Formula; System; Method; Remark; E_vac − E_CBM [eV]
ZrS2; free-standing 2D crystal, bilayer, 180° twist, S on top of Zr; LDA+SOC; doubtful; 5.65